Calculated properties

Formula & Symmetry & Method & Remark & Energy of mixing from InTe and InN in the Fm-3m structure [meV/atom] \\
\hline
In2TeN & P4/mmm & PBEsol & doubtful: the cell and its end members may not have kept one structure & 780.8 \\
cubic In$_{4}$TeN$_{3}$ & Pm-3m & r2SCAN & doubtful: the cell and its end members may not have kept one structure & 835.1 \\